Computed values

| crystal | symmetry | system | method | remark | result |
|---|---|---|---|---|---|
| cubic PbSn3Te4 | Pm-3m, no. 221 | - | DFT-r2SCAN | - | net magnetic moment μ 0.00 μB/atom |
| hexagonal Hf3Mo3BeAs2 | P-62m, no. 189 | - | DFT-r2SCAN | - | formation energy per atom -0.58 eV/atom |
| KNaB2O4 | R3 | element: Na | a learned potential, harmonic, on a structure that the potential relaxed and DFT didn't | - | lowest Γ-point optical phonon frequency from a machine-learned potential (negative if imaginary) 70 cm^-1; ML-potential frequency of the top Gamma-point phonon excluding the LO shift 1571 cm^-1; lowest phonon frequency at cell-doubling wavevectors from a machine-learning potential (negative if imaginary) 49 cm^-1; largest imaginary phonon frequency from a machine-learning potential (given as negative, 0 if none) 0 cm^-1; upper limit of the phonon spectrum predicted by an ML potential 1575 cm^-1; mean phonon frequency ⟨ω⟩ (MLIP) 522 cm^-1 |
| rhombohedral YCu3Te3 | R-3, no. 148 | - | a learned potential, Reuss's bound at 300 K, on a structure that the potential relaxed and DFT didn't | - | K_R (300 K, MLIP) 50.2 GPa |
| cubic SrPd3 | Pm-3m, no. 221 | - | r2SCAN, for the best-conducting or the mean polarisation | above a zero of ε1 at 0.87 eV that is too damped to count | lowest plasmon energy for the most conductive or the average polarisation 8.19 eV |
| orthorhombic VP3 | Pnma, no. 62 | no spin | DFT-r2SCAN | - | average volume per atom 15.5 A^3/atom |
| AlB2-type BaGa2 | P6/mmm, no. 191 | - | DFT-r2SCAN | - | formation energy per atom -0.58 eV/atom |
| rhombohedral Cs3RbAgI3 | R-3m, no. 166 | - | r2SCAN+rVV10 | without LO-TO splitting | highest-frequency Γ mode without LO–TO splitting 85 cm^-1 |
| K3Be2(N3)N2 | Aea2 | - | DFT-r2SCAN | - | static dielectric constant κ 6.7 |
| orthorhombic ScO(HCO2) | Pmm2, no. 25 | - | DFT-r2SCAN | - | density 2.53 g/cm³; signed distance to the hull of all other phases (positive above) 362 meV/atom; cohesive energy of the solid 5.62 eV/atom |
| K2TiOF4 | P4mm | - | r2SCAN+rVV10 | without LO-TO splitting | highest-frequency Γ mode without LO–TO splitting 592 cm^-1 |
| Na3Li4Mg3Cl13 | P63 | - | DFT-r2SCAN | - | net magnetic moment μ 0.00 μB/atom |